Computed values

Formula  System  Functional  Remark  Ground-state Bader charge of Si [e]  Atoms-in-molecules (AIM) charge on Si with the core vacancy present and its charge counted [e]  Initial-state ΔBE(Si 2p3/2) range across like atoms (max − min) [eV]
bare β-Si3N4(0001)  surface Si atom (bonded to 3 N, and to F of the adsorbate; 0.4 Å below the adsorbate-free surface's top heavy atom; one of 2 alike) beside intact adsorbed SiF4, coverage 0.67 per nm²  r2SCAN on r2SCAN+rVV10 geometries  the surface is metastable, as it has a lower form; partly dissociated, with a bond stretched by over 18%; at best metastable, as a reacted form is lower  3.05  2.98  0.27